Computed values

Task: estimate the r2SCAN result for monoclinic Hf$_{3}$Sc$_{2}$N$_{6}$ in C2/m, #12.
Answer: ρ$_{calc}$ 8.54 g/cc, decomposition energy (negative if stable) 55 meV per atom and cohesive energy E$_{c}$ 7.04 eV/atom

Task: estimate the r2SCAN+rVV10 result for monoclinic VPdKO$_{4}$ in C2/m, #12.
Answer: shear modulus G 15 GPa and elastic modulus 40 GPa

Q: What does r2SCAN give for orthorhombic La$_{2}$O$_{3}$(100) surface in Pbcn, #60 (remark: on (100), next to La and O)?
A: The H$_{2}$ dissociation barrier starting from the gas-phase molecule at the r2SCAN level is 0.13 eV, the r2SCAN activation energy for dissociation of adsorbed H$_{2}$ is 0.27 eV, the transition-state energy E$_{TS}$ for dissociative adsorption of H$_{2}$ (r²SCAN) is 0.13 eV and the E$_{FS}$(H$_{2}$ dissociation, adjacent fragments, r²SCAN) is -0.23 eV.

Q: What does HSE06 give for monoclinic MgB$_{2}$F$_{8}$ in C2/m, #12?
A: The calculated bandgap is 10.90 eV.

Task: estimate the r2SCAN result for tetragonal Ru$_{3}$Mg$_{2}$LaSi$_{3}$ in P4/nmm, #129.
Answer: E$_{f}$ -0.62 eV/atom

Task: estimate the r2SCAN result for orthorhombic MgSr$_{2}$Sb$_{2}$ in Cmc2$_{1}$, #36.
Answer: E$_{f}$ -1.13 eV/atom

Q: What does r2SCAN, with faces that a learned potential relaxed and DFT didn't give for tetragonal La$_{3}$Li$_{2}$C in I4/mmm, #139 (face: (0 0 1))?
A: The formation energy of a 5 nm nanoparticle from MLIP-relaxed slabs (no DFT relaxation) is 0.164 eV/atom.

Q: What does r2SCAN give for rhombohedral AlTlO$_{2}$ in R$\bar{3}$m, #166?
A: The shear modulus G is 65 GPa and the elastic modulus is 168 GPa.

Task: estimate the r2SCAN+rVV10 result for orthorhombic BeSr$_{3}$O$_{4}$(001) surface in Pnma, #62.
Answer: ionisation energy 4.52 eV

Q: What does r2SCAN give for B-type Dy$_{2}$O$_{3}$?
A: The ρ$_{calc}$ is 9.06 g/cc and the decomposition energy (negative if stable) is 26 meV per atom.
Experiment gives Dy2O3 (Ia-3) a density of 8.16 g/cm³.

Task: estimate the r2SCAN result for monoclinic Au$_{17}$Ag$_{9}$Gd in Cm, #8.
Answer: volume per atom 17.8 Å^3/atom

Task: estimate the r2SCAN result for interstitial hydrogen in orthorhombic GaCa$_{2}$Si$_{3}$ in Imm2, #44 (remark: in a cell of 12 atoms).
Answer: interstitial hydrogen binding energy -0.06 eV and volume occupied by a single inserted H atom 3.0 Å³

Task: estimate the r2SCAN result for the (001) surface of Ti3TaO3N in Pmm2.
Answer: E$_{surf}$ 1.95 J/m^2

Task: estimate the r2SCAN+rVV10 result for the (100) surface of rock-salt MgSe in Fm-3m.
Answer: E$_{surf}$ 0.53 J/m^2

Task: estimate the r2SCAN result for W17InAs2 in P4/mmm.
Answer: ρ$_{calc}$ 16.94 g/cc, decomposition energy (negative if stable) 75 meV per atom, cohesive energy E$_{c}$ 7.15 eV/atom and density of states at the Fermi level 0.42 per eV per atom

Q: What does r2SCAN give for the (11-1) surface of Co2SiP in C2/m (no spin)?
A: The E$_{surf}$ is 1.65 J/m^2.

Task: estimate the r2SCAN result for tetragonal UMg$_{4}$ON$_{4}$ in I4/m, #87 (face: (0 0 1)).
Answer: mean specific surface energy of the Wulff polyhedron 1.15 J/m^2, largest {hkl} Wulff area fraction 49 %, flatness of the equilibrium crystal habit 1.61, elongation of the crystal's equilibrium form 1, particle sphericity from the Wulff construction 0.80 and 5 nm particle formation energy -1.451 eV/atom

Q: What does r2SCAN give for monoclinic YB$_{3}$O$_{6}$ in P2$_{1}$/c, #14?
A: The E$_{f}$ is -2.96 eV/atom.

Q: What does HSE06 give for tetragonal Ti$_{2}$CdBa$_{2}$O$_{7}$ in P$\bar{4}$2$_{1}$m, #113?
A: The E$_{f}$ is -2.85 eV/atom.

Task: estimate the HSE06 result for orthorhombic IrTbSe$_{3}$ in Pnma, #62 (remark: 4f levels left out).
Answer: calculated min. direct gap 1.28 eV and calculated E$_{gap}$ with SO coupling 1.23 eV

Q: What does r2SCAN give for hexagonal GaTm6Sb2 in P-62m, hexagonal?
A: The K$_{0}$ is 69 GPa.

Q: What does r2SCAN give for monoclinic V$_{32}$N$_{3}$(201) surface in P2/m, #10?
A: The E$_{surf}$ is 2.92 J/m^2.

Task: estimate the r2SCAN+rVV10 result for Ta2VO6 in P42/mnm.
Answer: magnetization M 0.00 Bohr magnetons per atom

Task: estimate the r2SCAN result for monoclinic Pd$_{9}$Rh$_{26}$Nb$_{9}$ in Cm, #8.
Answer: magnetization M 0.00 Bohr magnetons per atom

Task: estimate the r2SCAN+rVV10 result for cubic ordered GaSb$_{0.75}$As$_{0.25}$ in P$\bar{4}$3m, #215.
Answer: shear modulus G 37 GPa and elastic modulus 92 GPa

Task: estimate the PBEsol result for rhombohedral Ru$_{2}$NiCa$_{2}$ in R$\bar{3}$m, #166.
Answer: ρ$_{calc}$ 4.51 g/cc, decomposition energy (negative if stable) 237 meV per atom and density of states at the Fermi level 0.81 per eV per atom

Task: estimate the r2SCAN result for interstitial nitrogen in hexagonal Pr$_{5}$Si$_{4}$ in P6/mmm, #191 (remark: 4f moments left out).
Answer: interstitial nitrogen binding energy 2.52 eV, volume occupied by a single inserted N atom 1.7 Å³ and net spin moment change of the simulation cell after inserting one nitrogen atom -2.07 μB

Task: estimate the r2SCAN+rVV10 result for orthorhombic Ga$_{2}$InS$_{4}$ in Imm2, #44.
Answer: shear modulus G 24 GPa and elastic modulus 59 GPa

Task: estimate the r2SCAN result for orthorhombic W$_{2}$Lu$_{2}$O$_{9}$ in Cmc2$_{1}$, #36.
Answer: volume per atom 12.7 Å^3/atom

Task: estimate the r2SCAN result for monoclinic Nd$_{5}$NSe$_{4}$(101) surface in C2/m, #12.
Answer: E$_{surf}$ 0.66 J/m^2

Task: estimate the r2SCAN result for Mg2VN3 in P-1.
Answer: magnetization M 0.00 Bohr magnetons per atom

Q: What does r2SCAN+rVV10 give for TlTiSbO6 in P312?
A: The volume per atom is 12.1 Å^3/atom.